Calculated properties

crystal; symmetry; method; cell volume per atom [Å3/atom]
BaCaHf7O16; R3; r2SCAN0; 12